{"formula": "CsHSe", "sg": "I4mm", "xc": "TM", "remark": "doubtful: it includes the strain energy of another functional's geometry", "formation energy from the elements [eV per atom]": -0.71, "measured": "CsHSe (Pm-3m): formation enthalpy = -36.7 kcal/mol, or -0.53 eV/atom (298 K)"}
{"formula": "BaPtSb", "sg": "P-6m2", "xc": "rSCAN", "remark": "doubtful: it includes the strain energy of another functional's geometry", "formation energy from the elements [eV per atom]": -1.06}
{"formula": "Hf2SnS4Se2", "sg": "P3m1", "xc": "LDA", "remark": "doubtful: it includes the strain energy of another functional's geometry", "formation energy from the elements [eV per atom]": -1.20}
{"formula": "SbPO4", "sg": "Cmcm", "xc": "OFR2", "formation energy from the elements [eV per atom]": -1.82}
{"formula": "ScSb2S4Br", "sg": "C2/m", "xc": "BEEF-vdW", "formation energy from the elements [eV per atom]": -0.93}
{"formula": "BaGeF4", "sg": "Amm2", "xc": "RPA@r2SCAN", "formation energy from the elements [eV per atom]": -3.04}
{"formula": "AuAg", "sg": "P4/nmm", "xc": "vdW-DF3-opt1", "formation energy from the elements [eV per atom]": -0.03, "measured": "Ag0.5Au0.5 (alloy, Fm-3m): formation enthalpy = -0.95 kcal/mol (solid solution)"}
{"formula": "ZrTi5O3", "sg": "P31m", "xc": "SCAN", "remark": "doubtful: it includes the strain energy of another functional's geometry", "formation energy from the elements [eV per atom]": -1.98}
{"formula": "Mg4HgSTe4", "sg": "R3m", "xc": "rVV10", "remark": "doubtful: it includes the strain energy of another functional's geometry", "formation energy from the elements [eV per atom]": -0.79}
{"formula": "IrWO4", "sg": "I4_1md", "xc": "optB86b-vdW", "remark": "doubtful: it includes the strain energy of another functional's geometry", "formation energy from the elements [eV per atom]": -1.50}
{"formula": "ordered Al0.5Ga1.5SSe2", "sg": "Cm", "xc": "LAK", "remark": "doubtful: it includes the strain energy of another functional's geometry", "formation energy from the elements [eV per atom]": -0.81}
{"formula": "Au5Cu4", "sg": "I4/mmm", "xc": "r²SCAN", "formation energy from the elements [eV per atom]": -0.03}
{"formula": "InGa5N6", "sg": "P31m", "xc": "PET-OMAD-S (machine-learned potential)", "formation energy from the elements [eV per atom]": -0.50}
{"formula": "TiCu2Ga", "sg": "P4/mmm", "xc": "RPA@r2SCAN", "formation energy from the elements [eV per atom]": -0.16}
{"formula": "ordered Cs0.5Rb0.25K0.25I", "sg": "Cmmm", "xc": "r2SCAN+D4", "formation energy from the elements [eV per atom]": -1.89}
{"formula": "Li3Cu", "sg": "Pmm2", "xc": "HSE06", "formation energy from the elements [eV per atom]": 0.03}
{"formula": "Ag2GeCdCl6", "sg": "R3", "xc": "MACE-MPA-0 (machine-learned potential)", "formation energy from the elements [eV per atom]": -0.84}
{"formula": "CuVN2", "sg": "R-3m", "xc": "BLYP", "formation energy from the elements [eV per atom]": -0.28}
{"formula": "VMoP2", "sg": "Pmc2_1", "case": "2/2 superlattice", "xc": "HSE06", "remark": "doubtful: it includes the strain energy of another functional's geometry", "formation energy from the elements [eV per atom]": -0.85}
{"formula": "CsRbAu2Cl2F4", "sg": "Cm", "xc": "GGA-PBEsol", "formation energy from the elements [eV per atom]": -1.52}
{"formula": "Mg2B2C", "sg": "C2/m", "xc": "MS1", "remark": "doubtful", "formation energy from the elements [eV per atom]": 0.31}
{"formula": "LaCu2BiO2S2", "sg": "P4mm", "xc": "r²SCAN", "formation energy from the elements [eV per atom]": -1.52}
{"formula": "Al6As5Sb", "sg": "C222", "xc": "r²SCAN", "formation energy from the elements [eV per atom]": -0.55}
{"formula": "BaLaCuS2Se", "sg": "Cmcm", "xc": "PBEsol+D3", "formation energy from the elements [eV per atom]": -1.80}